PtSe2, sheet by PBEsol → ionization potential 5.72 eV
Hf2Zr2Se3S5, sheet by HSE06 → ionization potential 6.54 eV
WS2, sheet by MS2 → ionization potential 5.83 eV
cadmium selenide (CdSe), 2D slab by r2SCAN (remark: doubtful) → ionization potential 6.12 eV
CdI2, sheet by PBEsol → ionization potential 6.29 eV
In5GaS6, 2D slab by HSE06@PBE (remark: doubtful) → ionization potential 6.71 eV
MgSn2O3, 2D slab, +4% uniaxial strain along a shortest lattice vector by r2SCAN → ionization potential 5.09 eV
boron nitride (BN), 2D slab by PBE → ionization potential 5.82 eV
GeSc2Te4, 2D slab by PBE → ionization potential 5.38 eV
In2SeS, sheet, +3% biaxial strain in its plane by RPBE (remark: doubtful) → ionization potential 5.96 eV
CdSeMoO6, 2D slab by LDA → ionization potential 8.58 eV
Al2BN3, 2D slab by PBE → ionization potential 5.32 eV
MoSTe, 2D slab by PBE (remark: doubtful) → ionization potential 4.41 eV
ordered W0.5Mo0.5STe, 2D slab by HSE06@PBE → ionization potential 5.17 eV
GaS, sheet, +1.2% biaxial strain in its plane by PBE → ionization potential 6.21 eV
bismuth(III) sulfide (Bi2S3), 2D slab, +2% biaxial strain in its plane by PBEsol+D3(BJ) → ionization potential 5.90 eV